{"compound": "gas-phase negative ion formation via e⁻ + RhI3 → RhI2⁻ + I", "method": "ωB97M-V//ωB97X-D3(BJ)", "remark": "not checked against measurements; unsure, as CCSD(T) disagrees; includes a large, rough spin-orbit shift; a ground state's spin is unsure", "thermochemical threshold at 0 K [eV]": -2.32}
{"compound": "gas-phase dissociative ionization e⁻ + InMe(OAc) → In(OAc) + CH3⁺ + 2 e⁻", "method": "B2GP-PLYP-D3(BJ)//ωB97X-D3(BJ)", "remark": "not checked against measurements", "thermochemical threshold at 0 K [eV]": 10.40}